Relaxed structures from a DFT study of these cases:
- an O vacancy with added 2 H near the interface of monoclinic HfO2(001) on amorphous SiO2
- an O vacancy near the interface of monoclinic HfO2(001) on amorphous SiO2

They can include metastable forms and reference structures, such as a clean host or a free molecule. Learned potentials proposed many of the starting structures, and made any amorphous part.

A periodic cell (H2Hf50O177Si39, charge +2), relaxed in r2SCAN:
268
Lattice="11.4649 0 0 0.1224 11.5557 0 0 0 26.6217" pbc="T T T"
O 0.529 4.089 0.04
O 10.48 1.849 0.09
O 2.884 8.653 0.078
O 7.939 8.857 0.116
O 3.441 11.329 0.097
O 1.184 6.74 0.211
O 6.119 4.17 0.3
O 2.771 2.303 0.508
O 9.643 5.3 0.546
O 0.589 9.315 0.501
O 7.446 0.277 0.599
Hf 5.679 11.414 0.646
O 5.479 7.024 0.731
Hf 3.567 6.792 0.904
Hf 9.996 9.026 0.96
Hf 0.77 2.246 1.201
Hf 7.735 4.511 1.222
Hf 9.117 0.801 1.378
Hf 4.697 3.198 1.365
Hf 2.398 10.104 1.534
Hf 0.125 5.593 1.565
Hf 6.82 8.015 1.669
O 1.18 0.322 1.775
O 8.29 2.707 1.805
O 3.595 4.923 1.754
O 5.844 9.753 1.897
O 10.63 7.369 2.013
O 5.456 1.465 2.365
O 10.118 10.707 2.4
O 0.899 3.786 2.535
O 7.739 6.181 2.466
O 3.277 8.362 2.561
O 10.802 1.762 2.734
O 8.607 8.682 2.733
O 6.284 4.045 2.823
O 1.642 6.28 2.844
O 3.829 10.97 2.805
O 3.517 2.861 3.221
O 10.312 5.127 3.237
O 8.116 0.565 3.266
O 1.224 9.74 3.264
O 5.867 7.589 3.486
Hf 0.203 0.01 3.63
Hf 7.128 2.305 3.659
Hf 2.608 4.632 3.677
Hf 9.485 6.976 3.697
Hf 4.823 9.36 3.739
Hf 3.964 1.071 4.012
Hf 10.844 3.368 4.131
Hf 1.757 7.944 4.103
Hf 8.66 10.322 4.076
Hf 6.312 5.707 4.157
O 1.924 0.795 4.416
O 8.839 3.04 4.516
O 4.312 5.4 4.487
O 6.649 10.022 4.483
O 11.212 7.563 4.582
O 5.853 1.329 5.039
O 1.289 3.645 5.099
O 8.205 5.939 5.13
O 10.533 10.559 5.051
O 3.622 8.259 5.155
O 11.132 1.479 5.337
O 6.584 3.804 5.391
O 2.046 6.086 5.428
O 8.935 8.397 5.403
O 4.374 10.728 5.381
O 3.581 2.075 5.898
O 1.344 8.999 5.917
O 8.269 11.346 5.909
O 10.482 4.397 5.964
O 5.945 6.644 6.06
Hf 1.581 1.759 6.26
Hf 8.469 4.071 6.328
Hf 10.842 8.622 6.329
Hf 6.287 10.977 6.288
Hf 3.913 6.362 6.353
Hf 9.9 0.432 6.678
Hf 5.303 2.769 6.691
Hf 3.077 9.668 6.717
Hf 0.759 5.069 6.769
Hf 7.688 7.366 6.79
O 2.14 11.467 7.051
O 8.966 2.244 7.154
O 4.363 4.558 7.153
O 6.748 9.176 7.183
O 11.298 6.865 7.257
O 6.196 1.071 7.672
O 1.639 3.371 7.716
O 10.87 10.3 7.655
O 8.559 5.674 7.789
O 3.984 7.97 7.76
O 0.087 1.298 7.952
O 7.011 3.638 7.997
O 4.759 10.525 8.002
O 2.422 5.935 8.058
O 9.347 8.211 8.086
O 8.751 0.045 8.505
O 4.258 2.453 8.528
O 1.985 9.302 8.509
O 11.128 4.706 8.634
O 6.653 7.047 8.722
Hf 7.896 1.874 8.876
Hf 5.544 8.786 8.9
Hf 1.105 11.137 8.865
Hf 3.306 4.231 8.97
Hf 10.218 6.497 9.064
Hf 4.676 0.643 9.268
Hf 9.482 9.883 9.315
Hf 0.166 2.893 9.363
Hf 7.084 5.199 9.425
Hf 2.439 7.562 9.455
O 2.715 0.247 9.679
O 9.631 2.406 9.878
O 5.093 4.891 9.883
O 7.423 9.286 9.891
O 0.483 7.122 9.96
H 7.716 8.407 10.189
O 11.274 10.123 10.202
O 6.565 0.742 10.286
O 2.019 3.178 10.305
O 8.94 5.364 10.448
O 4.397 7.785 10.378
O 0.464 0.984 10.548
O 7.319 3.252 10.519
O 2.831 5.615 10.652
O 9.611 7.886 10.811
O 4.325 1.664 11.056
O 2.108 8.836 11.13
O 8.961 10.941 11.102
O 11.249 3.861 11.265
Hf 2.318 1.198 11.541
O 6.717 6.15 11.546
Hf 9.232 3.576 11.577
Hf 7.027 10.591 11.607
Hf 4.707 5.897 11.659
Hf 6.119 2.222 11.808
Hf 0.131 8.236 11.765
Hf 10.752 11.539 11.843
Hf 3.899 9.432 11.856
Hf 1.565 4.578 12.036
O 3.116 11.133 12.307
Hf 8.521 6.841 12.388
O 5.018 3.858 12.528
O 7.509 8.763 12.504
O 1.482 6.871 12.6
O 10.967 9.829 12.704
O 9.648 1.65 12.809
O 2.546 2.883 12.841
O 7.219 0.697 12.881
O 7.631 3.091 13.043
O 4.044 7.699 12.991
O 0.738 0.621 13.116
O 9.371 4.947 13.091
O 5.507 10.503 13.066
O 10.53 7.037 13.224
O 3.301 5.387 13.288
H 7.134 8.724 13.396
O 4.774 1.58 13.6
Si 3.988 3.091 13.573
Si 2.742 6.886 13.613
Si 8.262 1.729 13.673
O 0.499 4.729 13.673
Si 10.631 5.54 13.986
Si 5.036 0.041 14.248
O 8.064 6.97 14.336
O 1.605 9.806 14.251
Si 0.865 11.282 14.465
O 10.815 11.041 15.039
O 3.843 3.476 15.083
O 2.332 7.412 15.084
O 3.95 10.97 15.064
O 8.205 1.688 15.284
O 6.163 0.238 15.369
Si 1.616 8.801 15.547
O 8.974 9.127 15.502
O 10.401 5.332 15.564
O 1.575 0.426 15.68
Si 8.261 7.673 15.778
O 11.527 8.647 15.939
Si 10.36 9.793 15.994
Si 6.886 1.385 16.25
Si 2.935 11.125 16.31
O 5.986 2.734 16.404
O 6.796 7.862 16.399
Si 4.597 3.587 16.504
O 4.783 5.17 16.733
O 2.439 9.615 16.692
O 9.087 6.919 16.965
Si 10.29 5.845 17.104
O 3.48 0.351 17.534
O 0.211 6.547 17.545
O 10.219 10.348 17.481
O 3.547 2.996 17.562
O 4.601 7.712 17.64
O 7.195 0.785 17.709
Si 6.108 8.32 17.782
O 6.339 9.908 17.845
Si 4.239 6.148 17.918
O 2.665 5.983 18.133
O 10.025 4.71 18.258
Si 3.104 1.691 18.392
O 1.526 1.662 18.689
Si 7.037 11.077 18.726
Si 1.245 6.369 18.777
Si 10.074 10.589 19.066
O 5.053 5.644 19.218
O 6.696 7.697 19.17
O 10.753 0.375 19.448
O 8.477 10.687 19.37
O 1.372 7.734 19.608
O 3.997 1.714 19.715
Si 10.743 4.389 19.719
O 0.684 5.196 19.733
Si 0.406 1.461 19.853
O 10.771 9.372 19.879
O 5.947 11.355 19.878
O 11.057 2.838 19.979
Si 6.193 6.429 20.045
O 7.442 5.468 20.335
Si 0.749 8.925 20.48
O 1.832 10.142 20.454
Si 4.838 0.768 20.71
O 9.84 4.857 20.978
O 1.201 1.011 21.213
O 5.873 1.692 21.523
O 5.488 6.815 21.464
Si 8.363 5.008 21.583
Si 2.209 11.243 21.599
O 3.816 11.542 21.586
O 5.243 4.183 21.959
O 0.552 8.483 22.032
O 7.771 3.587 22.159
Si 6.268 2.994 22.369
Si 5.044 5.687 22.538
O 8.315 6.172 22.737
O 1.713 10.608 23.031
O 3.546 5.812 23.07
Si 0.746 9.325 23.398
O 5.99 5.813 23.85
O 6.06 2.487 23.906
Si 7.381 6.581 24.013
O 10.775 9.795 23.96
O 10.124 0.695 24.317
O 1.689 4.714 24.345
O 7.11 8.147 24.272
O 11.242 2.983 24.399
Si 3.211 5.178 24.528
O 8.274 10.406 24.495
O 3.524 1.422 24.579
O 1.333 8.386 24.581
O 10.678 5.492 24.758
Si 9.805 10.76 24.792
Si 4.798 2.432 24.886
O 4.111 3.883 24.933
Si 0.321 4.363 25.047
Si 11.084 1.612 25.188
Si 7.271 9.406 25.287
O 8.11 6.008 25.359
O 1.116 1.072 25.678
O 3.458 6.231 25.678
O 5.935 10.189 25.713
Si 9.666 6.205 25.785
Si 2.752 1.095 25.967
O 10.127 7.714 26.015
Si 1.383 8.218 26.177
O 5.203 1.831 26.365
O 9.968 10.773 26.418

A periodic cell (H2Hf50O177Si39, charge +2), relaxed in r2SCAN:
268
Lattice="11.4649 0 0 0.1224 11.5557 0 0 0 26.6217" pbc="T T T"
O 0.53 4.083 0.032
O 10.489 1.841 0.085
O 2.886 8.646 0.071
O 7.939 8.857 0.107
O 3.446 11.325 0.088
O 1.18 6.736 0.198
O 6.125 4.165 0.292
O 2.776 2.298 0.498
O 9.645 5.295 0.534
O 0.592 9.312 0.491
O 7.449 0.27 0.598
Hf 5.68 11.41 0.65
O 5.475 7.017 0.726
Hf 3.564 6.784 0.906
Hf 9.999 9.02 0.951
Hf 0.777 2.238 1.194
Hf 7.743 4.501 1.212
Hf 9.122 0.793 1.371
Hf 4.705 3.192 1.36
Hf 2.405 10.097 1.525
Hf 0.129 5.586 1.555
O 3.603 4.912 1.748
Hf 6.824 8.004 1.657
O 1.19 0.317 1.77
O 8.298 2.698 1.798
O 5.848 9.741 1.888
O 10.635 7.361 2.001
O 5.463 1.457 2.361
O 10.126 10.698 2.391
O 0.905 3.778 2.527
O 7.745 6.171 2.452
O 3.285 8.354 2.552
O 10.811 1.751 2.73
O 8.613 8.673 2.718
O 6.29 4.032 2.813
O 1.655 6.272 2.827
O 3.839 10.961 2.796
O 3.517 2.846 3.211
O 10.318 5.115 3.225
O 8.125 0.556 3.26
O 1.23 9.729 3.251
O 5.876 7.578 3.48
Hf 0.211 -0.001 3.625
Hf 7.134 2.294 3.653
Hf 2.611 4.619 3.669
Hf 9.491 6.967 3.683
Hf 4.833 9.348 3.732
Hf 3.971 1.06 4.006
Hf 10.851 3.357 4.125
Hf 6.318 5.693 4.145
Hf 1.768 7.934 4.092
Hf 8.668 10.31 4.065
O 1.934 0.768 4.421
O 8.848 3.026 4.508
O 4.318 5.38 4.477
O 6.657 10.018 4.466
O 11.222 7.549 4.568
O 5.859 1.314 5.031
O 10.541 10.547 5.041
O 1.296 3.629 5.093
O 8.21 5.926 5.11
O 3.631 8.243 5.143
O 11.145 1.468 5.336
O 6.591 3.785 5.382
O 2.052 6.07 5.416
O 8.942 8.384 5.378
O 4.383 10.713 5.377
O 3.588 2.068 5.884
O 1.354 8.999 5.899
O 8.279 11.328 5.901
O 10.487 4.387 5.952
O 5.95 6.615 6.049
Hf 1.592 1.743 6.26
Hf 8.475 4.053 6.319
Hf 3.922 6.335 6.34
Hf 10.85 8.607 6.312
Hf 6.297 10.962 6.28
Hf 9.909 0.419 6.672
Hf 5.312 2.746 6.687
Hf 3.088 9.65 6.707
Hf 0.762 5.051 6.762
Hf 7.695 7.353 6.764
O 8.984 2.235 7.15
O 6.728 9.145 7.144
O 2.182 11.466 7.075
O 4.37 4.534 7.153
O 11.315 6.852 7.244
O 10.893 10.284 7.641
O 6.205 1.052 7.663
O 1.647 3.353 7.714
O 3.988 7.95 7.739
O 8.558 5.665 7.76
O 0.104 1.275 7.959
O 7.02 3.617 7.99
O 2.431 5.911 8.046
O 9.355 8.199 8.04
O 4.774 10.506 8.01
O 8.769 0.033 8.484
O 4.246 2.413 8.518
O 1.988 9.273 8.488
O 11.139 4.688 8.624
O 6.66 7.037 8.71
Hf 7.915 1.857 8.879
Hf 5.547 8.757 8.884
Hf 1.132 11.118 8.868
Hf 3.306 4.197 8.966
Hf 10.212 6.484 9.048
Hf 4.705 0.62 9.278
Hf 9.506 9.861 9.282
Hf 0.164 2.876 9.369
Hf 7.093 5.183 9.405
Hf 2.429 7.526 9.421
O 2.755 0.144 9.754
O 7.434 9.327 9.803
O 9.639 2.378 9.895
O 5.091 4.876 9.873
O 0.49 7.094 9.944
H 7.707 8.459 10.157
O 11.289 10.113 10.186
O 6.583 0.75 10.272
O 2.025 3.139 10.313
O 8.946 5.326 10.377
O 4.37 7.755 10.353
O 7.316 3.253 10.517
O 0.504 0.964 10.553
O 2.818 5.586 10.643
O 9.626 7.895 10.743
O 4.332 1.679 11.05
O 2.083 8.866 11.097
O 8.985 10.944 11.062
O 11.248 3.85 11.263
O 6.711 6.141 11.54
Hf 2.356 1.17 11.562
Hf 9.217 3.618 11.574
Hf 4.709 5.882 11.633
Hf 7.118 10.496 11.636
Hf 11.547 8.22 11.734
Hf 6.14 2.193 11.789
Hf 3.83 9.403 11.808
Hf 10.765 11.539 11.826
Hf 1.551 4.568 12.035
O 7.504 8.782 12.427
O 3.319 11.171 12.405
O 5.033 3.852 12.513
Hf 8.401 6.997 12.459
O 1.468 6.887 12.578
O 10.979 9.828 12.687
O 9.653 1.591 12.828
O 7.2 0.633 12.906
O 2.553 2.881 12.854
O 7.635 3.036 13.036
O 4.019 7.725 12.987
O 0.793 0.586 13.104
O 9.345 4.943 13.086
O 10.475 7.064 13.201
O 3.298 5.394 13.278
O 5.557 10.361 13.38
O 4.775 1.577 13.607
Si 3.999 3.12 13.562
Si 2.723 6.891 13.598
Si 8.264 1.678 13.672
O 0.474 4.774 13.658
H 6.008 9.675 13.909
Si 10.585 5.566 13.964
O 1.617 9.817 14.266
Si 4.964 0.126 14.386
O 8.045 6.925 14.4
Si 0.847 11.275 14.471
O 10.782 11.032 15.002
O 3.902 3.493 15.079
O 2.317 7.412 15.076
O 3.884 11.051 15.177
O 8.209 1.667 15.288
O 6.11 0.308 15.472
Si 1.591 8.792 15.546
O 8.938 9.138 15.505
O 10.384 5.382 15.554
O 1.482 0.419 15.739
Si 8.229 7.688 15.804
O 11.492 8.64 15.901
Si 10.333 9.793 15.975
Si 6.914 1.446 16.297
O 6.046 2.815 16.438
O 6.761 7.906 16.414
Si 2.832 11.136 16.402
Si 4.63 3.627 16.511
O 4.775 5.213 16.741
O 2.377 9.601 16.725
O 9.055 6.941 16.997
Si 10.267 5.871 17.1
O 3.582 2.989 17.542
O 10.217 10.352 17.464
O 3.363 0.339 17.644
O 0.184 6.577 17.554
O 4.577 7.759 17.66
O 7.22 0.837 17.751
Si 6.088 8.364 17.805
Si 4.22 6.19 17.924
O 6.342 9.951 17.859
O 2.645 6.006 18.114
O 10.013 4.719 18.245
Si 3.087 1.744 18.431
O 1.512 1.809 18.73
Si 7.047 11.113 18.747
Si 1.228 6.379 18.773
Si 10.085 10.608 19.049
O 5.025 5.684 19.228
O 6.673 7.736 19.19
O 10.778 0.394 19.402
O 8.491 10.713 19.375
O 1.365 7.735 19.617
O 4.002 1.768 19.739
Si 10.721 4.407 19.712
O 0.678 5.186 19.714
Si 0.385 1.505 19.864
O 10.777 9.395 19.868
O 5.946 11.389 19.888
O 10.989 2.852 20.016
Si 6.173 6.459 20.056
O 7.42 5.491 20.331
Si 0.749 8.937 20.477
O 1.834 10.152 20.451
Si 4.835 0.799 20.723
O 9.828 4.915 20.962
O 1.182 1.022 21.212
O 5.875 1.707 21.544
O 5.475 6.836 21.479
O 3.682 0.012 21.581
Si 8.351 5.039 21.575
Si 2.198 11.258 21.596
O 5.246 4.199 21.96
O 0.547 8.495 22.027
O 7.775 3.611 22.15
Si 6.275 3.016 22.377
Si 5.037 5.699 22.547
O 8.3 6.197 22.731
O 1.705 10.62 23.028
O 3.538 5.815 23.072
Si 0.743 9.332 23.395
O 6.075 2.512 23.915
O 5.983 5.82 23.858
Si 7.373 6.592 24.014
O 10.771 9.793 23.958
O 10.126 0.692 24.311
O 1.686 4.707 24.338
O 7.099 8.157 24.269
O 11.241 2.978 24.392
Si 3.206 5.174 24.529
O 8.271 10.412 24.49
O 3.538 1.42 24.572
O 1.338 8.391 24.573
O 10.676 5.486 24.747
Si 9.802 10.761 24.788
Si 4.806 2.436 24.887
O 4.108 3.882 24.932
Si 0.318 4.358 25.04
Si 11.089 1.607 25.181
Si 7.268 9.413 25.284
O 8.11 6.015 25.352
O 1.123 1.067 25.665
O 3.452 6.226 25.677
O 5.932 10.195 25.709
Si 9.667 6.204 25.775
Si 2.759 1.091 25.957
O 10.129 7.713 26.004
Si 1.385 8.214 26.169
O 5.209 1.828 26.362
O 9.968 10.771 26.413

A periodic cell (H2Hf50O177Si39, charge +2), relaxed in r2SCAN:
268
Lattice="11.4649 0 0 0.1224 11.5557 0 0 0 26.6217" pbc="T T T"
O 0.529 4.088 0.035
O 10.485 1.845 0.084
O 2.884 8.651 0.079
O 7.935 8.857 0.106
O 3.443 11.328 0.094
O 1.182 6.74 0.205
O 6.12 4.171 0.292
O 2.773 2.301 0.501
O 9.642 5.299 0.535
O 0.589 9.315 0.498
O 7.447 0.269 0.601
Hf 5.677 11.412 0.647
O 5.472 7.017 0.729
Hf 3.561 6.787 0.906
Hf 9.995 9.024 0.95
Hf 0.773 2.243 1.196
Hf 7.738 4.507 1.213
Hf 9.12 0.798 1.371
Hf 4.7 3.197 1.362
Hf 2.4 10.101 1.534
Hf 0.126 5.591 1.56
Hf 6.817 8.011 1.658
O 1.184 0.319 1.771
O 8.291 2.702 1.795
O 3.595 4.917 1.751
O 5.836 9.744 1.886
O 10.628 7.365 2.002
O 5.458 1.46 2.361
O 10.121 10.702 2.389
O 0.901 3.782 2.53
O 7.739 6.177 2.454
O 3.278 8.355 2.563
O 10.805 1.758 2.727
O 8.606 8.679 2.715
O 6.284 4.037 2.813
O 1.645 6.277 2.841
O 3.832 10.964 2.805
O 3.516 2.854 3.214
O 10.314 5.122 3.228
O 8.125 0.563 3.264
O 1.229 9.735 3.265
O 5.872 7.585 3.483
Hf 0.204 0.005 3.626
Hf 7.131 2.299 3.652
Hf 2.608 4.626 3.676
Hf 9.483 6.971 3.683
Hf 4.822 9.351 3.738
Hf 3.968 1.067 4.007
Hf 10.847 3.363 4.126
Hf 6.306 5.699 4.146
Hf 1.765 7.938 4.109
Hf 8.66 10.312 4.061
O 1.929 0.781 4.416
O 8.843 3.038 4.504
O 4.309 5.391 4.483
O 6.645 10.03 4.46
O 11.217 7.557 4.569
O 5.855 1.321 5.032
O 10.529 10.554 5.034
O 1.293 3.638 5.097
O 8.204 5.93 5.112
O 3.632 8.25 5.163
O 11.139 1.473 5.326
O 6.585 3.792 5.38
O 2.05 6.081 5.432
O 8.932 8.387 5.375
O 4.372 10.718 5.389
O 3.585 2.073 5.885
O 1.353 8.992 5.929
O 8.263 11.323 5.905
O 10.487 4.393 5.957
O 5.944 6.605 6.052
Hf 1.588 1.748 6.252
Hf 8.47 4.071 6.318
Hf 10.838 8.604 6.311
Hf 6.286 10.949 6.281
Hf 3.92 6.354 6.362
Hf 9.881 0.433 6.655
Hf 5.313 2.758 6.678
Hf 3.093 9.654 6.734
Hf 0.761 5.059 6.769
Hf 7.685 7.35 6.769
O 8.977 2.25 7.134
O 6.704 9.129 7.119
O 2.141 11.467 7.074
O 4.365 4.534 7.156
O 11.307 6.857 7.247
O 10.862 10.288 7.621
O 6.225 1.063 7.658
O 1.645 3.354 7.719
O 8.567 5.663 7.769
O 3.978 7.962 7.777
O 0.067 1.301 7.942
O 7.017 3.625 7.994
O 9.337 8.195 8.041
O 4.783 10.522 8.029
O 2.436 5.913 8.059
O 8.808 0.069 8.5
O 4.232 2.397 8.507
O 1.992 9.313 8.531
O 11.15 4.702 8.64
O 6.654 7.028 8.701
Hf 0.957 11.094 8.794
Hf 7.949 1.883 8.885
Hf 3.311 4.199 8.968
Hf 5.64 8.778 8.961
Hf 10.217 6.505 9.062
Hf 4.817 0.651 9.244
Hf 9.348 9.826 9.327
Hf 0.172 2.892 9.369
Hf 7.102 5.194 9.416
Hf 2.474 7.535 9.429
O 2.759 0.053 9.707
O 7.333 9.566 9.745
O 9.66 2.386 9.902
O 5.095 4.861 9.873
O 0.518 7.113 9.936
H 3.141 10.68 9.87
O 11.223 10.1 10.169
O 6.611 0.81 10.261
O 2.04 3.115 10.317
O 8.961 5.344 10.391
O 4.409 7.736 10.409
O 0.553 0.928 10.52
O 7.335 3.271 10.533
O 2.825 5.577 10.647
O 9.655 7.902 10.76
O 4.324 1.646 11.025
O 2.139 8.874 11.113
O 8.983 10.938 11.12
O 11.258 3.836 11.268
O 6.713 6.112 11.539
Hf 2.35 1.185 11.611
Hf 9.215 3.621 11.59
Hf 4.72 5.862 11.642
Hf 7.106 10.451 11.585
Hf 0.099 8.218 11.727
Hf 6.139 2.191 11.796
Hf 10.777 11.525 11.805
Hf 3.877 9.326 11.906
Hf 1.546 4.57 12.036
O 3.298 11.138 12.331
Hf 8.4 7.02 12.405
O 7.458 8.769 12.449
O 5.028 3.844 12.513
O 1.498 6.877 12.575
O 11.03 9.837 12.685
O 9.651 1.578 12.813
O 7.175 0.629 12.894
O 2.542 2.867 12.871
O 7.637 3.027 13.042
O 4.059 7.623 13.049
O 0.802 0.595 13.106
O 9.347 4.948 13.084
O 10.49 7.071 13.183
O 3.272 5.324 13.307
O 5.531 10.354 13.383
O 4.756 1.577 13.59
Si 3.988 3.139 13.575
Si 2.724 6.832 13.631
Si 8.258 1.653 13.658
O 0.47 4.784 13.654
H 6.053 9.702 13.893
Si 10.58 5.58 13.959
O 1.631 9.811 14.265
Si 4.966 0.136 14.381
O 8.076 6.927 14.371
Si 0.844 11.265 14.466
O 10.778 11.026 14.99
O 3.913 3.463 15.101
O 2.305 7.392 15.09
O 3.866 11.075 15.155
O 8.214 1.642 15.277
O 6.101 0.311 15.476
Si 1.595 8.786 15.547
O 8.938 9.14 15.502
O 10.396 5.391 15.552
O 1.466 0.408 15.743
Si 8.234 7.682 15.779
O 11.495 8.645 15.9
Si 10.332 9.794 15.972
Si 6.927 1.438 16.296
O 6.069 2.813 16.449
O 6.763 7.897 16.39
Si 2.83 11.137 16.395
Si 4.65 3.619 16.527
O 4.784 5.208 16.738
O 2.393 9.596 16.718
O 9.053 6.942 16.985
Si 10.268 5.877 17.097
O 10.224 10.356 17.461
O 3.369 0.339 17.633
O 3.603 2.989 17.564
O 0.181 6.588 17.56
O 7.232 0.822 17.747
O 4.585 7.752 17.651
Si 6.1 8.35 17.789
Si 4.222 6.186 17.919
O 6.356 9.937 17.855
O 2.645 6.006 18.101
O 10.016 4.722 18.24
Si 3.097 1.737 18.435
O 1.521 1.805 18.728
Si 7.058 11.1 18.745
Si 1.231 6.379 18.771
Si 10.095 10.604 19.048
O 5.019 5.678 19.226
O 6.683 7.715 19.172
O 10.787 0.39 19.404
O 8.501 10.703 19.376
O 1.379 7.73 19.623
O 4.008 1.749 19.744
Si 10.724 4.405 19.707
O 0.682 5.184 19.709
Si 0.394 1.503 19.863
O 10.79 9.389 19.863
O 5.956 11.377 19.887
O 10.996 2.85 20.009
Si 6.175 6.448 20.048
O 7.419 5.476 20.326
Si 0.759 8.934 20.479
O 1.843 10.149 20.453
Si 4.845 0.785 20.727
O 9.829 4.909 20.958
O 1.193 1.02 21.21
O 5.885 1.698 21.544
O 5.481 6.83 21.472
O 3.693 0 21.588
Si 8.353 5.033 21.571
Si 2.207 11.255 21.598
O 5.247 4.192 21.959
O 0.553 8.495 22.029
O 7.777 3.607 22.153
Si 6.277 3.01 22.377
Si 5.04 5.695 22.542
O 8.301 6.195 22.724
O 1.708 10.62 23.029
O 3.541 5.814 23.069
Si 0.745 9.334 23.397
O 6.072 2.508 23.915
O 5.986 5.818 23.853
Si 7.375 6.593 24.008
O 10.772 9.796 23.955
O 10.126 0.695 24.31
O 1.687 4.713 24.34
O 7.099 8.157 24.264
O 11.243 2.981 24.393
Si 3.208 5.178 24.528
O 8.271 10.412 24.487
O 3.535 1.421 24.576
O 1.337 8.396 24.579
O 10.677 5.49 24.749
Si 9.802 10.763 24.785
Si 4.803 2.437 24.888
O 4.107 3.884 24.932
Si 0.319 4.362 25.042
Si 11.088 1.609 25.182
O 8.111 6.017 25.347
Si 7.266 9.414 25.28
O 1.121 1.069 25.667
O 3.453 6.231 25.676
O 5.931 10.197 25.706
Si 9.666 6.206 25.776
Si 2.756 1.093 25.961
O 10.129 7.715 26.004
Si 1.384 8.22 26.175
O 5.207 1.831 26.364
O 9.967 10.773 26.411
